{"compound": "F₆PdZn", "space_group": "R3̄", "system": "reaction: release_F2", "method": "the RPA on a reaction (on r²SCAN's orbitals)", "energy to give off F2 by the RPA [eV per molecule]": 2.40}